Simulation summary

Formula	Functional	Energy relative to the initial configuration [eV]
Si: the Si(001) surface with 1 N, 1 O and 1 Si added, structure 10b2c8	r²SCAN	0.13
HfO2: polar orthorhombic HfO2 with 2 H added, in charge state +2, structure 1676e0	PBEsol	-0.39